First-principles data

hafnium(III) nitride in Fm-3m, bound I–vacancy pair, with the vacancy on the Hf site,, I with 6 N and 12 Hf neighbors
functional: DFT (r2SCAN)
minimum I-N distance: 2.64 Å
minimum I-Hf distance: 3.07 Å
I–vacancy distance (vacancy on the nearest ideal Hf site): 0.00 Å